Computed values

r2SCAN+SOC run on Sc2Nb2Fe2SiGe3 [Cm] finished: density of states within about 0.2 eV of the Fermi energy = 0.645 states/eV per atom
r2SCAN run on Cu2NiSn [P4/mmm], -4.5% uniaxial strain along [110] finished: density of states within about 0.2 eV of the Fermi energy = 0.390 states/eV per atom, mean Fermi speed = 7.796 10⁵ m/s, E_strain = 18.68 meV/atom, applied uniaxial stress (σ > 0 for tension) = -11.19 GPa
PBEsol run on Cd3SbBr3 [Pm-3m] finished: density of states within about 0.2 eV of the Fermi energy = 0.173 states/eV per atom, shear modulus (VRH average) = 18.36 GPa, Young's modulus (Voigt–Reuss–Hill average) = 48.75 GPa, stiffness matrix element C11 = 90.58 GPa, stiffness matrix element C12 = 25.29 GPa, stiffness matrix element C44 = 12.24 GPa
revTPSS run on IrAgCoCu [P3m1] finished: density of states within about 0.2 eV of the Fermi energy = 0.835 states/eV per atom, mean Fermi speed = 3.659 10⁵ m/s, spin polarization ratio near the Fermi energy = -43.34 %, maximum local spin moment = 1.909 μB
WC run on Ta2Ir2Zn [P4/mbm] finished: density of states within about 0.2 eV of the Fermi energy = 0.514 states/eV per atom
MS-B86bl run on Hf3Zr3PtSb2 [P-62m], biaxially strained by -1% in the (0001) plane finished: density of states within about 0.2 eV of the Fermi energy = 0.648 states/eV per atom, E_strain = 3.408 meV/atom, avg. in-plane stress (+ = tension) = -2.353 GPa
PBEsol run on Ni2In3Bi [Fmm2], on the lattice of Ag2In3Bi finished: density of states within about 0.2 eV of the Fermi energy = 0.662 states/eV per atom
WC run on AgIn2LaBi2 [P-3m1] finished: density of states within about 0.2 eV of the Fermi energy = 0.574 states/eV per atom
r2SCAN run on Sc2MnNi3 [Cmmm] finished: density of states within about 0.2 eV of the Fermi energy = 0.682 states/eV per atom, spin polarization ratio near the Fermi energy = -25.11 %, maximum local spin moment = 3.770 μB
PBEsol run on Ta2Zn [Fmmm], +2% uniaxial strain along [010], other dimensions held finished: density of states within about 0.2 eV of the Fermi energy = 0.795 states/eV per atom, mean Fermi speed = 4.424 10⁵ m/s, E_strain = 5.331 meV/atom, applied uniaxial stress (σ > 0 for tension) = 5.247 GPa
HSE06 run on Co5Ni3Pt2 [Amm2], applied [010]–[001] shear of +4.5% finished: density of states within about 0.2 eV of the Fermi energy = 0.295 states/eV per atom, spin polarization ratio near the Fermi energy = -28.92 %, maximum local spin moment = 2.263 μB
r2SCAN run on Sc2Zn [I4/mmm] finished: density of states within about 0.2 eV of the Fermi energy = 1.236 states/eV per atom, mean Fermi speed = 2.048 10⁵ m/s
rev-vdW-DF2 run on ReMoS2Se2 [R3m] finished: density of states within about 0.2 eV of the Fermi energy = 0.561 states/eV per atom
HSE06 run on Hg2Cd2S3Te [P4mm] finished: density of states within about 0.2 eV of the Fermi energy = 0.105 states/eV per atom
HSE06 run on NiRhAl2 [Fm-3m] finished: density of states within about 0.2 eV of the Fermi energy = 0.479 states/eV per atom, mean Fermi speed = 6.160 10⁵ m/s, stiffness matrix element C11 = 165.2 GPa, stiffness matrix element C12 = 203.7 GPa, stiffness matrix element C44 = 112.4 GPa
WC run on tetragonal Cr2B, +2% [001] uniaxial strain finished: density of states within about 0.2 eV of the Fermi energy = 0.862 states/eV per atom, E_strain = 4.030 meV/atom, applied uniaxial stress (σ > 0 for tension) = 7.603 GPa
r2SCAN run on Ta2W3Mo2 [R-3m], +2% biaxial strain in the (0001) plane finished: density of states within about 0.2 eV of the Fermi energy = 0.393 states/eV per atom, E_strain = 15.93 meV/atom, avg. in-plane stress (+ = tension) = 7.782 GPa
PBEsol run on rock-salt NpP finished: density of states within about 0.2 eV of the Fermi energy = 3.304 states/eV per atom, mean Fermi speed = 0.914 10⁵ m/s, spin polarization ratio near the Fermi energy = 87.43 %, shear modulus (VRH average) = 35.25 GPa, Young's modulus (Voigt–Reuss–Hill average) = 94.99 GPa, stiffness matrix element C11 = 279.3 GPa
r2SCAN run on A15 V3Ge, under uniaxial strain of +1.5% in the [110] direction, other dimensions fixed finished: density of states within about 0.2 eV of the Fermi energy = 1.395 states/eV per atom, E_strain = 2.107 meV/atom, applied uniaxial stress (σ > 0 for tension) = 3.805 GPa
PBEsol run on Sc2RuRhCo4C2 [I4/mmm] finished: density of states within about 0.2 eV of the Fermi energy = 0.595 states/eV per atom, spin polarization ratio near the Fermi energy = -31.02 %, maximum local spin moment = 0.215 μB
HSE06 run on TiBi [P2_13] finished: density of states within about 0.2 eV of the Fermi energy = 0.431 states/eV per atom, shear modulus (VRH average) = 40.47 GPa, Young's modulus (Voigt–Reuss–Hill average) = 107.1 GPa, stiffness matrix element C11 = 177.9 GPa, stiffness matrix element C12 = 61.91 GPa, stiffness matrix element C44 = 31.70 GPa
r2SCAN+SOC run on NiAgCu6 [Pmm2], biaxially strained by +2% in the (010) plane, cell otherwise fixed finished: density of states within about 0.2 eV of the Fermi energy = 0.387 states/eV per atom
PBEsol run on Zr4TiN5 [R-3m] finished: density of states within about 0.2 eV of the Fermi energy = 0.356 states/eV per atom
SCAN run on WRh2Al [P4/mmm], biaxially strained by -2% in the (100) plane finished: density of states within about 0.2 eV of the Fermi energy = 0.241 states/eV per atom, mean Fermi speed = 7.386 10⁵ m/s, avg. in-plane stress (+ = tension) = -12.75 GPa